1. dried amorphous SiO₂ substrate with exposed, strained silicon sites and 1.4 × 10¹⁴ free OH groups per cm², O atom (bonded to Ru; one of 3 alike) of intact adsorbed RuO4, surface coverage 0.69 nm⁻²: r²SCAN on r²SCAN+rVV10 geometries (remark: one small patch, and a learned potential made the glass; the surface is metastable, as it has a lower form) highest minus lowest initial-state O 1s core-level shift (CLS) among like atoms 0.15 eV